Calculated properties

r2SCAN meta-GGA run on reduced-density amorphous InGaZnO4 (ρ = 5.24 g cm⁻³), In atom (bonded to 5 O; 2.64 Å from the defect) at interstitial H (charge +1; as a hydroxyl; nearest metals In at 2.6 Å, Zn at 2.7 Å, Zn at 2.7 Å, Zn at 2.7 Å and Ga at 3.3 Å) (remark: such values missed their lab check, which had only other elements; a learned potential made the glass) finished: quadrupole coupling C_Q of ¹¹⁵In = 212 MHz, field-gradient asymmetry η = 0.79